Simulation summary

SevenNet-l3i5 (machine-learned potential) predicts that BaLaAlO$_4$ [I4mm, #107] (remark: doubtful: it relaxed to a cell whose proportions differ from the given one's by over 8%) has a frequency of the lowest Γ-point optical mode (negative values denote imaginary frequencies) of 98.09 cm^-1.
PET-OMAD-S (machine-learned potential) gives TaVN [P4/nmm, #129] a frequency of the lowest Γ-point optical mode (negative values denote imaginary frequencies) of 104.0 cm^-1.
RPBE predicts that a sheet of BSb has a frequency of the lowest Γ-point optical mode (negative values denote imaginary frequencies) of 61.10 cm^-1.
DFT-PBEsol gives Mg6SeTe5 [Cmmm] a frequency of the lowest Γ-point optical mode (negative values denote imaginary frequencies) of -34.22 cm^-1.
PET-OMat-S (machine-learned potential) predicts that Ni$_4$Pd [Immm, #71] has a frequency of the lowest Γ-point optical mode (negative values denote imaginary frequencies) of 106.8 cm^-1.
DFT-PBE predicts that LiPbN [P4$_2$/mmc, #131] (external pressure of 1.5 GPa) has a frequency of the lowest Γ-point optical mode (negative values denote imaginary frequencies) of -78.29 cm^-1.
Stillinger-Weber (force field) gives Cd$_4$S$_2$SeTe [P3m1, #156] a frequency of the lowest Γ-point optical mode (negative values denote imaginary frequencies) of 47.72 cm^-1.
DFT (r2SCAN) predicts that Y$_2$InN$_3$ [P$\bar{3}$m1, #164] has a frequency of the lowest Γ-point optical mode (negative values denote imaginary frequencies) of 96.37 cm^-1.
DFT-PBE gives niccolite (NiAs) a frequency of the lowest Γ-point optical mode (negative values denote imaginary frequencies) of 104.1 cm^-1.
DFT (r2SCAN) predicts that InBN2 [P3m1] (on the lattice of GaBN2) has a frequency of the lowest Γ-point optical mode (negative values denote imaginary frequencies) of 162.4 cm^-1.
DFT-PBE predicts that MgCd$_2$HgTe$_4$ [Cm, #8] has a frequency of the lowest Γ-point optical mode (negative values denote imaginary frequencies) of 26.83 cm^-1.
DFT (r2SCAN) gives Mo$_3$Si [Fm$\bar{3}$m, #225] (in the Fe$_3$Si lattice) a frequency of the lowest Γ-point optical mode (negative values denote imaginary frequencies) of 332.7 cm^-1.
PET-OMat-S (machine-learned potential) gives Si$_3$Ge$_8$C [Pm, #6] a frequency of the lowest Γ-point optical mode (negative values denote imaginary frequencies) of 52.99 cm^-1.
PET-MAD-S 1.6 (machine-learned potential) predicts that TaNbCN [P3m1, #156] ((10$\bar{1}$0) in-plane biaxial strain of -1.2%) has a frequency of the lowest Γ-point optical mode (negative values denote imaginary frequencies) of 115.4 cm^-1.
DFT-PBE predicts that ScY2AlO6 [R3] has a frequency of the lowest Γ-point optical mode (negative values denote imaginary frequencies) of 151.9 cm^-1.
PET-MAD-S 1.6+D3(BJ) (machine-learned potential) gives TiSn$_2$S$_4$Se$_2$ [P$\bar{3}$m1, #164] a frequency of the lowest Γ-point optical mode (negative values denote imaginary frequencies) of 20.89 cm^-1.
MACE-MPA-0 (machine-learned potential) gives Sr$_2$NbSnO$_6$ [P4/mmm, #123] a frequency of the lowest Γ-point optical mode (negative values denote imaginary frequencies) of -140.6 cm^-1.
DFT (LDA) predicts that InGaSeTe [R3m, #160] has a frequency of the lowest Γ-point optical mode (negative values denote imaginary frequencies) of 42.10 cm^-1.
MACE-MPA-0 (machine-learned potential) gives BaMn2SbBi [P3m1] a frequency of the lowest Γ-point optical mode (negative values denote imaginary frequencies) of 45.53 cm^-1.
DFT (r2SCAN) predicts that SrSi$_2$ [R$\bar{3}$m, #166] has a frequency of the lowest Γ-point optical mode (negative values denote imaginary frequencies) of 129.5 cm^-1.
DFT-PBE gives ordered Ge$_{0.5}$Sn$_{0.5}$O$_2$ [P2$_1$/c, #14] ((001) in-plane biaxial strain of -0.8%) a frequency of the lowest Γ-point optical mode (negative values denote imaginary frequencies) of 127.3 cm^-1.
PET-OMAD-S (machine-learned potential) gives Li$_2$Cu [R3m, #160] a frequency of the lowest Γ-point optical mode (negative values denote imaginary frequencies) of 113.7 cm^-1.
MACE-MPA-0 (machine-learned potential) predicts that merenskyite (PdTe$_2$) (+2% (0001) biaxial strain, out-of-plane dimension fixed) has a frequency of the lowest Γ-point optical mode (negative values denote imaginary frequencies) of 57.44 cm^-1.
PBE+D3(BJ) gives rock-salt LiH (-3% axial strain in the [110] direction) a frequency of the lowest Γ-point optical mode (negative values denote imaginary frequencies) of 645.5 cm^-1.